{"formula": "the reaction AlH2(acac)* → AlH2* + acac* on Pt(111)", "case": "acac: acetylacetonate", "xc": "harmonic transition-state theory on rev-vdW-DF2", "remark": "this method missed its lab check on barriers; a bond is so stretched that an adsorbate may be little more than its pieces; the path may rise further; only an estimate, as no saddle converged; further bonds break past the saddle", "log10 of the backward rate constant in s⁻¹ (300 °C, per site at unit coverages)": 1.8}
{"formula": "dissociation of adsorbed CH₃CH₂I into adsorbed CH₃CHI and H on CH₂CHCH₂-precovered Ir(111) (2.9 CH₂CHCH₂ per nm²)", "case": "1.03 nm² cell", "xc": "harmonic transition-state theory on RPBE//rev-vdW-DF2", "remark": "the layer rearranges into a higher form than its reference, and a lower one may exist", "log10 of the backward rate constant in s⁻¹ (300 °C, per site at unit coverages)": 4.7}
{"formula": "dissociation step O₂(a) → 2 O(a) over Rh(211) with a Cp ligand density of 1.7 nm⁻²", "case": "1.78 nm² cell", "xc": "harmonic transition-state theory on optB88-vdW//rev-vdW-DF2", "remark": "the same calculation in rev-vdW-DF2 missed its lab check on clean surfaces' barriers; the search may have missed a lower arrangement of the layer", "log10 of the backward rate constant in s⁻¹ (300 °C, per site at unit coverages)": -9.7}
{"formula": "the reaction Cu(CF3C(O)CC(CF3)O)(hfac)* → Cu(hfac)* + CF3C(O)CC(CF3)O* on Al/Cu-terminated θ-CuAl2(101)", "case": "hfac: hexafluoroacetylacetonate", "xc": "harmonic transition-state theory on rev-vdW-DF2", "remark": "this method missed its lab check on barriers", "log10 of the backward rate constant in s⁻¹ (300 °C, per site at unit coverages)": -3.8}
{"formula": "elementary step SiH₂I₂(ads) → SiHI₂(ads) + H(ads) on NiSi(111) terminated by both Ni and Si, at a 1-dimethylamino-2-propoxide precoverage of 1.9 nm⁻²", "case": "1.54 nm² cell, dmap: 1-dimethylamino-2-propoxide", "xc": "harmonic transition-state theory on r2SCAN+rVV10//rev-vdW-DF2", "remark": "the same calculation in rev-vdW-DF2 missed its lab check on clean surfaces' barriers; the layer rearranges into a lower form than its reference; the layer has a lower arrangement that the search missed", "log10 of the backward rate constant in s⁻¹ (300 °C, per site at unit coverages)": 1.0}
{"formula": "the reaction HCOOH* → CHOH* + O* on Mo(321) precovered with 6.3 Br per nm²", "case": "1.11 nm² cell", "xc": "harmonic transition-state theory on RPBE//rev-vdW-DF2", "log10 of the backward rate constant in s⁻¹ (300 °C, per site at unit coverages)": -0.7}
{"formula": "the reaction Ru(C6H6)(chd)* + O* → Ru(chd)* + cyclo[CH(O)CHCHCHCHCH]* on Ru(10-11)", "case": "chd: 1,3-cyclohexadiene", "xc": "harmonic transition-state theory on RPBE//rev-vdW-DF2", "remark": "an adsorbate's ring lies on the surface, and has nearly left its metal; only an estimate, as no saddle converged", "log10 of the backward rate constant in s⁻¹ (300 °C, per site at unit coverages)": -4.3}
{"formula": "SiH₃Cl* → SiH₃* + Cl* on CoSi₂(111), Si-terminated, 1.3 iPr-amd nm⁻² precoverage", "case": "1.49 nm² cell, iPr-amd: N,N'-diisopropylacetamidinate", "xc": "harmonic transition-state theory on RPBE//rev-vdW-DF2", "log10 of the backward rate constant in s⁻¹ (300 °C, per site at unit coverages)": -3.8, "log10 of the reaction probability per collision from the gas (300 °C, if the layer doesn't block it)": -20.0}
{"formula": "reaction Si2H6* → 2 SiH3* on Ru/Si-terminated CsCl-type RuSi(110) precovered with 14.4 Si per nm²", "case": "0.97 nm² cell", "xc": "harmonic transition-state theory on RPBE//rev-vdW-DF2", "remark": "the surface itself rearranges", "log10 of the backward rate constant in s⁻¹ (300 °C, per site at unit coverages)": -5.9, "log10 of the reaction probability per collision from the gas (300 °C)": -16.7}
{"formula": "elementary step SiH₃Cl* → SiH₂Cl* + H* on CoSi(100) (Co/Si termination, CH₂CHCH₂ precoverage 3.4 nm⁻²)", "case": "1.17 nm² cell", "xc": "harmonic transition-state theory on optB88-vdW//rev-vdW-DF2", "remark": "the same calculation in rev-vdW-DF2 missed its lab check on clean surfaces' barriers; the layer rearranges into a higher form than its reference, and a lower one may exist", "log10 of the backward rate constant in s⁻¹ (300 °C, per site at unit coverages)": 8.5, "log10 of the reaction probability per collision from the gas (300 °C, if the layer doesn't block it)": 0.0}
{"formula": "reaction Al(CH3CH(CH2)CH3)3* → Al(CH3CH(CH2)CH3)2* + CH3CH(CH2)CH3* on Al-terminated D023-ZrAl3(110)", "xc": "harmonic transition-state theory on RPBE//rev-vdW-DF2", "remark": "no saddle, as the path falls straight to the products; a reactant or product has no intact minimum", "log10 of the backward rate constant in s⁻¹ (300 °C, per site at unit coverages)": 7.2}
{"formula": "the reaction AlH(CH3)2* → AlH(CH3)* + CH3* on Al/Co-terminated CoAl(110) precovered with 6.6 Cl per nm²", "case": "0.91 nm² cell", "xc": "harmonic transition-state theory on r2SCAN+rVV10//rev-vdW-DF2", "remark": "the same calculation in rev-vdW-DF2 missed its lab check on clean surfaces' barriers; a bond is so stretched that an adsorbate may be little more than its pieces; an adsorbed state may be short-lived; the barrier may be too high, as the path starts above the reactants' lowest state; the slab's lower magnetic state isn't used; further bonds break past the saddle", "log10 of the backward rate constant in s⁻¹ (300 °C, per site at unit coverages)": 6.8}
{"formula": "the reaction MoI4* + SiI3* → MoI3* + SiI4* on Si-terminated hexagonal MoSi2(10-11)", "xc": "harmonic transition-state theory on rev-vdW-DF2", "remark": "this method missed its lab check on barriers; the surface itself rearranges", "log10 of the backward rate constant in s⁻¹ (300 °C, per site at unit coverages)": 7.5}
{"formula": "MoOBr* dissociation to MoBr* + O* over Si-precovered, Si-terminated Mo₃Si(110) (17.7 adatoms/nm²)", "case": "1.35 nm² cell", "xc": "harmonic transition-state theory on RPBE//rev-vdW-DF2", "remark": "the surface itself rearranges; an adsorbed state may be short-lived; the saddle has no imaginary mode on a rigid slab; the search may have missed a lower arrangement of the layer", "log10 of the backward rate constant in s⁻¹ (300 °C, per site at unit coverages)": 0.3}
{"formula": "the reaction HCl* → Cl* + H* on Si-terminated tetragonal WSi2(112) precovered with 12.1 F per nm²", "case": "1.24 nm² cell", "xc": "harmonic transition-state theory on r2SCAN+rVV10//rev-vdW-DF2", "remark": "the same calculation in rev-vdW-DF2 missed its lab check on clean surfaces' barriers; the surface itself rearranges; the layer rearranges into a higher form than its reference, and a lower one may exist; the layer has a lower arrangement that the search missed; the search may have missed a lower arrangement of the layer; may include a further rebuilding of the surface; the saddle is mainly another motion than the bond's breaking", "log10 of the backward rate constant in s⁻¹ (300 °C, per site at unit coverages)": -4.4}
{"formula": "the reaction Si3H8* + Br* → SiH3SiH2SiH2* + HBr* on Si/Ti-terminated C54-TiSi2(131) (axes a < b < c)", "xc": "harmonic transition-state theory on rev-vdW-DF2", "remark": "this method missed its lab check on barriers; a bond is so stretched that an adsorbate may be little more than its pieces; the saddle has no imaginary mode on a rigid slab; close to its periodic image, so may depend on the cell's size", "log10 of the backward rate constant in s⁻¹ (300 °C, per site at unit coverages)": 2.7}
{"formula": "the reaction Ir(C2H4)2(Cp)* → Ir(C2H4)(Cp)* + C2H4* on Si-terminated IrSi(011) (axes b < a < c)", "xc": "harmonic transition-state theory on RPBE//rev-vdW-DF2", "remark": "the saddle has no imaginary mode on a rigid slab", "log10 of the backward rate constant in s⁻¹ (300 °C, per site at unit coverages)": -0.1, "log10 of the reaction probability per collision from the gas (300 °C)": -10.5}
{"formula": "the reaction Si3H8* → SiH3SiH2* + SiH3* on Si-terminated NbSi2(10-12) precovered with 3.9 N(CH3)2 per nm²", "case": "1.53 nm² cell", "xc": "harmonic transition-state theory on r2SCAN+rVV10//rev-vdW-DF2", "remark": "the same calculation in rev-vdW-DF2 missed its lab check on clean surfaces' barriers; the surface itself rearranges; the layer rearranges into a higher form than its reference, and a lower one may exist; an adsorbed state may be short-lived; only an estimate, as no saddle converged", "log10 of the backward rate constant in s⁻¹ (300 °C, per site at unit coverages)": -2.7}
{"formula": "reaction ZrCp2Cl2* + SiCl3* → ZrCp2Cl* + SiCl4* on Si-terminated ZrSi2(021) (axes c < a < b)", "xc": "harmonic transition-state theory on RPBE//rev-vdW-DF2", "remark": "a lower minimum than the products' lies just after the saddle", "log10 of the backward rate constant in s⁻¹ (300 °C, per site at unit coverages)": 3.8}
{"formula": "conversion of adsorbed Al(CH₃)₂ and adsorbed RuF₅ into adsorbed Al(CH₃)₂F and adsorbed RuF₄ on Al/Ru-terminated RuAl(110)", "xc": "harmonic transition-state theory on r2SCAN+rVV10//rev-vdW-DF2", "remark": "the same calculation in rev-vdW-DF2 missed its lab check on barriers; the energy of spin polarization is rev-vdW-DF2's; the slab's lower magnetic state isn't used", "log10 of the backward rate constant in s⁻¹ (300 °C, per site at unit coverages)": -1.7}
{"formula": "surface reaction Mo(NH₃)P(PF₃)₂(ads) → MoP(PF₃)₂(ads) + NH₃(ads) on Mo/N-terminated β-Mo₂N(001)", "xc": "harmonic transition-state theory on optB88-vdW//rev-vdW-DF2", "remark": "the same calculation in rev-vdW-DF2 missed its lab check on barriers; the program warned about an electronic state", "log10 of the backward rate constant in s⁻¹ (300 °C, per site at unit coverages)": 5.7}
{"formula": "reaction Ti(CH2)(CH3)Cp2* → Ti(CH3)Cp2* + CH2* on Si/Ti-terminated Ti5Si3(0001)", "xc": "harmonic transition-state theory on RPBE//rev-vdW-DF2", "remark": "the program warned about an electronic state; an adsorbate's ring lies on the surface, and has nearly left its metal; the barrier may be far too high, as the path may not begin at the reactant's lowest pose", "log10 of the backward rate constant in s⁻¹ (300 °C, per site at unit coverages)": -6.5}
{"formula": "reaction Ni(tmeda)Cl2* → Ni(CH3N(CH2)CH2CH2N(CH3)CH3)Cl2* + H* on Al/Ni-terminated NiAl(110)", "case": "tmeda: tetramethylethylenediamine", "xc": "harmonic transition-state theory on RPBE//rev-vdW-DF2", "remark": "may be bound too weakly, as this method favours another spin; the barrier may be too low, as DFT didn't follow the whole path", "log10 of the backward rate constant in s⁻¹ (300 °C, per site at unit coverages)": 0.2}
{"formula": "Si₃H₈(a) → SiH₃SiHSiH₃(a) + H(a) on Si-terminated NiSi₂(111) predosed to a coverage of 15.6 Ni atoms/nm²", "case": "1.15 nm² cell", "xc": "harmonic transition-state theory on optB88-vdW//rev-vdW-DF2", "remark": "the same calculation in rev-vdW-DF2 missed its lab check on clean surfaces' barriers; the surface itself rearranges; an adsorbate has partly split; an adsorbed state may be short-lived; the barrier may be far too high, as the path may not begin at the reactant's lowest pose", "log10 of the backward rate constant in s⁻¹ (300 °C, per site at unit coverages)": 13.1}